Calculated properties

1. tetragonal RuAuZn (space group P4/nmm): r2SCAN colour CIELAB (L*) 83, colour CIELAB (a*) 3, colour CIELAB (b*) -1, colour CIELAB (C*) 3
2. tetragonal LaZn$_{4}$Si$_{3}$ (space group P4/mmm): r2SCAN colour CIELAB (L*) 80, colour CIELAB (a*) 2, colour CIELAB (b*) -1, colour CIELAB (C*) 2
3. orthorhombic La$_{3}$Ga$_{2}$Al$_{3}$ (space group Cmcm): r2SCAN colour CIELAB (L*) 76, colour CIELAB (a*) 1, colour CIELAB (b*) 0.00, colour CIELAB (C*) 1
4. tetragonal Zr$_{2}$TaZn (space group P4/mmm): r2SCAN colour CIELAB (L*) 75, colour CIELAB (a*) 0.00, colour CIELAB (b*) -4, colour CIELAB (C*) 4
5. cubic RhPdGe (space group F$\bar{4}$3m): r2SCAN colour CIELAB (L*) 77, colour CIELAB (a*) 2, colour CIELAB (b*) 9, colour CIELAB (C*) 9
6. trigonal Ba$_{3}$InTe$_{2}$O$_{9}$ (space group P$\bar{3}$m1): r2SCAN colour CIELAB (L*) 51, colour CIELAB (a*) -1, colour CIELAB (b*) 18, colour CIELAB (C*) 18
7. tetragonal MnFe$_{4}$Al$_{3}$ (space group P4/mmm): r2SCAN colour CIELAB (L*) 79, colour CIELAB (a*) 0.00, colour CIELAB (b*) 3, colour CIELAB (C*) 3
8. hexagonal U$_{2}$OsAl$_{3}$ (space group P6$_{3}$/mmc): r2SCAN colour CIELAB (L*) 82, colour CIELAB (a*) -1, colour CIELAB (b*) 3, colour CIELAB (C*) 3